First-principles data

compound	system	theory	remark	result
gas-phase reaction In(NHtBu)3 → In(NH2)(NHtBu)2 + Me2C=CH2	-	ωB97M(2)//PBE0-D3(BJ)	not checked against measurements	one-step enthalpy of the transition state relative to the reactants at 298 K 263.9 kJ mol⁻¹
the gas-phase reaction Mo(NtBu)2(StBu)2 + NH3 → Mo(NtBu)2(NH2)(StBu) + tBuSH	-	r2SCAN-D4//PBE0-D3(BJ)	not checked against measurements; the barrier from the reactants' complex may be much higher	one-step activation enthalpy at 298 K relative to the separated reactants 87.4 kJ mol⁻¹
gas-phase reaction TiCl3(NEt2) → TiCl3(NHEt) + C2H4	-	r2SCAN-D4//PBE0-D3(BJ)	not checked against measurements	one-step enthalpy of the transition state relative to the reactants at 298 K 271.1 kJ mol⁻¹
the gas-phase reaction AlH2(dmap) → AlH2(CH3N(CH2)CH3) + CH3CHO	dmap: 1-dimethylamino-2-propoxide	PBE0-D3(BJ)	the same calculation in ωB97M-V missed its lab check on main-group barriers; the saddle lies below the separated products	Eyring activation enthalpy at 298 K (single step) 243.6 kJ mol⁻¹; entropy of activation at 298 K and 1 bar for a single step 19 J/(mol K)
gas-phase reaction SiH2I2 + NH3 → SiHI2(NH2) + H2	-	CCSD(T)//PBE0-D3(BJ)	not checked against measurements; the barrier from the reactants' complex may be much higher	one-step activation enthalpy at 298 K relative to the separated reactants 151.9 kJ mol⁻¹
gas-phase reaction SiMe2Cl2 + HF → SiMe2FCl + HCl	-	r2SCAN-D4//PBE0-D3(BJ)	not checked against measurements; the barrier from the reactants' complex may be much higher	one-step activation enthalpy at 298 K relative to the separated reactants 98.4 kJ mol⁻¹
the gas-phase reaction Ru(dmbd)(CO)2 + Si(NH2)4 → RuH(NHSi(NH2)3)(dmbd)(CO)2	second reactant: a molecular model of an amino group; surface modeled: silicon nitride; dmbd: 2,3-dimethylbutadiene	PBE0-D3(BJ)//ωB97X-D3(BJ)	not checked against measurements; part of the path wasn't followed, so the barrier may be higher	activation enthalpy at 298 K relative to the separated reactants on the singlet surface 76.5 kJ mol⁻¹
gas-phase reaction SiMe3(NHSiMe3) + NH3 → SiMe3(NH2) + SiMe3(NH2)	-	ωB97M(2)//PBE0-D3(BJ)	not checked against measurements; the barrier from the reactants' complex may be much higher	one-step activation enthalpy at 298 K relative to the separated reactants 166.5 kJ mol⁻¹
gas-phase reaction Si(CH3)3(OCH(CH2N(CH3)2)(CH3)) → CH3N(CH3)CH2C(CH3)O + SiH(CH3)3	-	RPBE//PBE0-D3(BJ)	the same calculation in ωB97M-V missed its lab check on main-group barriers	Eyring activation enthalpy at 298 K (single step) 268.6 kJ mol⁻¹
gas-phase reaction SnMe3(NHiPr) → SnMe3(NH2) + propene	-	PBE0-D3(BJ)	not checked against measurements	one-step enthalpy of the transition state relative to the reactants at 298 K 253.4 kJ mol⁻¹; ΔS‡ (298 K, 1 bar), one step -4 J/(mol K)
ligand-exchange pathway from MoO2Cl2 + SiH(CH3)3 to MoH(O)2Cl + SiCl(CH3)3 in the gas phase	-	PBE0-D3(BJ)//ωB97X-D3(BJ)	not checked against measurements	activation enthalpy at 298 K relative to the separated reactants on the singlet surface 67.8 kJ mol⁻¹
gas-phase reaction PH2(OMe) → PH + MeOH	-	ωB97M(2)//PBE0-D3(BJ)	not checked against measurements; the products need a change of spin	one-step enthalpy of the transition state relative to the reactants at 298 K 267.4 kJ mol⁻¹
gas-phase reaction ZnMe(NEtMe) → ZnMe(NHMe) + C2H4	-	PBE0-D3(BJ)	not checked against measurements	one-step enthalpy of the transition state relative to the reactants at 298 K 256.2 kJ mol⁻¹; ΔS‡ (298 K, 1 bar), one step 0 J/(mol K)
gas-phase reaction TiEtCl3 → TiHCl3 + C2H4	-	ωB97M(2)//PBE0-D3(BJ)	not checked against measurements; the saddle lies below the separated products	one-step enthalpy of the transition state relative to the reactants at 298 K 140.2 kJ mol⁻¹
the gas-phase ligand exchange SiHCl3 + SiH3N(CH3)2 → SiHCl2N(CH3)2 + SiH3Cl	-	CCSD(T)//ωB97X-D3(BJ)	not checked against measurements; part of the path wasn't followed, so the barrier may be higher	activation enthalpy at 298 K relative to the separated reactants on the singlet surface 51.1 kJ mol⁻¹
gas-phase reaction HfEt4 → HfHEt3 + C2H4	-	PBE0-D3(BJ)	not checked against measurements; the saddle lies below the separated products	one-step enthalpy of the transition state relative to the reactants at 298 K 118.5 kJ mol⁻¹; ΔS‡ (298 K, 1 bar), one step -43 J/(mol K)
the gas-phase abstraction CuCl + SiCl3 → Cu + SiCl4	-	CCSD(T)//ωB97X-D3(BJ)	the same calculation in ωB97M-V missed its lab check on activation energies; its basis overbinds saddles with such heavy atoms, so the barrier is probably too low	enthalpic barrier at 298 K from infinitely separated reactants along the doublet reaction path -56.0 kJ mol⁻¹
gas-phase reaction AlH2(acac) → AlH(CH3C(O)CHC(CH2)O) + H2	acac: acetylacetonate	rev-vdW-DF2//PBE0-D3(BJ)	the same calculation in ωB97M-V missed its lab check on main-group barriers	Eyring activation enthalpy at 298 K (single step) 171.8 kJ mol⁻¹
the gas-phase silylation TiF4 + SiH4 → Ti(SiH3)F3 + HF	-	r2SCAN-D4//ωB97X-D3(BJ)	not checked against measurements; the saddle lies below the separated products	activation enthalpy at 298 K relative to the separated reactants on the singlet surface 190.8 kJ mol⁻¹
gas-phase reaction NbCl5 + HI → NbCl4I + HCl	-	CCSD(T)//ωB97X-D3(BJ)	the same calculation in ωB97M-V missed its lab check on activation energies; its basis overbinds saddles with such heavy atoms, so the barrier is probably too low	activation enthalpy at 298 K relative to the separated reactants on the singlet surface 22.2 kJ mol⁻¹
gas-phase reaction cyclo[CH2CH2CH2CH2CH2CH2CH2CH2] → cyclo[CH2CH2CH2CH2CH2CH2CHCH] + H2	-	r2SCAN-D4//PBE0-D3(BJ)	the same calculation in ωB97M-V missed its lab check on main-group barriers	Eyring activation enthalpy at 298 K (single step) 458.8 kJ mol⁻¹
gas-phase silyl group transfer between MoO2F2 and SiH2Cl2 producing MoO2(SiHCl2)F and HF	-	PW6B95-D3(BJ)//ωB97X-D3(BJ)	not checked against measurements	activation enthalpy at 298 K relative to the separated reactants on the singlet surface 170.7 kJ mol⁻¹
the gas-phase protolysis Al(CH3)3 + HCOOH → Al(HCOO)(CH3)2 + CH4	-	r2SCAN-D4//ωB97X-D3(BJ)	the same calculation in ωB97M-V missed its lab check on activation energies	activation enthalpy at 298 K relative to the separated reactants on the singlet surface -95.2 kJ mol⁻¹
gas-phase reaction of MoCl5 with HN(CH3)2 to form Mo(N(CH3)2)Cl4 by proton transfer and HCl elimination	-	r2SCAN-D4//ωB97X-D3(BJ)	the same calculation in ωB97M-V missed its lab check on activation energies	enthalpic barrier at 298 K from infinitely separated reactants along the doublet reaction path 4.6 kJ mol⁻¹